At the SevenNet-l3i5 (machine-learned potential) level, NbCaB4 (space group No. 191) shows a ΔH_f of -0.55 eV/atom. At the N12 level, Pb4Sn4S4Te3Se (space group Cm) shows a ΔH_f of -0.34 eV/atom. At the LDA level, CaScHf2N4 (space group Imma) (remark: doubtful: it includes the strain energy of another functional's geometry) shows a ΔH_f of -2.38 eV/atom. According to PBEsol, RhNb (space group No. 10) has a ΔH_f of -0.41 eV/atom. At the PBEsol level, Ga3NAsSb (space group No. 8) shows a ΔH_f of -0.12 eV/atom. According to HSE06, rubidium tin trichloride (RbSnCl3) (space group No. 38) (remark: doubtful: it includes the strain energy of another functional's geometry) has a ΔH_f of -1.43 eV/atom. At the LDA level, ScLuC3N6 (space group No. 146) (remark: doubtful: it includes the strain energy of another functional's geometry) shows a ΔH_f of -0.88 eV/atom. At the PBEsol level, GaCoRuGe (space group No. 216) shows a ΔH_f of -0.25 eV/atom.